r2SCAN run on La4O4BrCl3 (space group P4mm) finished: 4p orbital population per Br atom (occupied states) = 5.4, occupied Br 4p band centre relative to the VBM = -1.40 eV, 3p orbital population per Cl atom (occupied states) = 5.5, occupied Cl 3p band centre relative to the VBM = -1.81 eV
r2SCAN run on orthorhombic PtMg2Ca (space group Cmcm) finished: absolute value of eQV_zz/h at the magnesium nucleus = 6.20 MHz, frequency of the uppermost Mg NQR line = 1.70 MHz
r2SCAN+U run on tetragonal NiLaBaO4 (space group I4mm) finished: total magnetic moment per atom = 0.1 μ_B/atom
r2SCAN+rVV10 run on tetragonal Bi8Cu3Y4 (space group P-4m2) finished: real part of the dielectric constant at a wavelength of 633 nm = 3.5, ε2 at 633 nm = 17